formula  method  lowest ΔE for place exchange with the second layer [eV]  forward barrier of the O + H step [eV]  OH + H activation energy (Ea) [eV]  log10(cleaning time/s)
ruthenium (0001) with an overlayer of platinum (strain +1.5%, temperature 400 °C, pressure 100 Pa)  Ours   (PBE)  0.74  0.68  0.30  -5.50